Computed values

Task: estimate the rev-vdW-DF2 result for the (11-20) surface of SrPtSb [P-6m2] (6.8 Å film).
Answer: work function Φ 3.9 eV

Task: estimate the HISS result for the (110) face of Al5TaTi4 [P4/mmm] (7.9 Å thick).
Answer: work function Φ 4.2 eV

Task: estimate the r2SCAN result for the (010) face of Al4Cu5Ni [Cm] (8.1 Å thick).
Answer: work function Φ 4.7 eV

Q: What does HSE06 give for a (100) slab of IrO3Sr2 (slab thickness of about 7 Å, indexed in the ordered cell, Ir atoms nearest the surface replaced with Cu) (remark: doubtful)?
A: The work function Φ is 2.3 eV.